{"formula": "amorphous In-Zn-O with In:Zn = 2:1", "case": "O atom (bonded to 1 In and 3 Zn at 1.96 to 2.12 Å) (the lower in coupling of 2 such), undefected host, quenched structure no. 7", "xc": "r²SCAN with semicore states", "remark": "such values missed their lab check; a learned potential made the glass", "nuclear quadrupole coupling constant C_Q of ¹⁷O [MHz]": -3.15}